Calculated properties

According to r²SCAN+rVV10, Ta in place of Hf paired with N in place of O at the 180° domain wall on (010) in polar orthorhombic (Pca21) Hf0.5Zr0.5O2 (with the tetragonal pattern reversed and the polar layers in register, which is locally Pbca, cations ordered in planes that alternate along c, charge 0, defect at (0, 0, 0) and (0.25, -0.25, 0.25) of the non-polar parent's cell, 3-fold O site, one defect per 53 Å² of wall) has a smallest Ta bond length, most stable domain-wall configuration of 1.90 angstrom, a net Bader charge of Ta at its preferred position at the wall of 2.90 e, a smallest N bond length, most stable domain-wall configuration of 1.90 angstrom, a net Bader charge of N at its preferred position at the wall of -1.60 e, a distance from Ta to its nearest bonded neighbour in the preferred domain of 1.92 angstrom and a Bader charge of Ta in its preferred domain of 2.92 e.